Computed values

With r2SCAN + T-matrix and Boltzmann transport, we obtain for Ir on C's site in 3C-SiC in F-43m (charge +1, no free-carrier scattering, 1e20 defects/cm³, 300 K, relaxation-time approximation) (remark: this method missed its lab check on dopants that give free carriers; the defect's scattering is probably a little low) a phonon frequency (below which 50% of the heat is carried) of 5.9 THz and a phonon mean free path (below which 50% of the heat is carried) of 140 nm.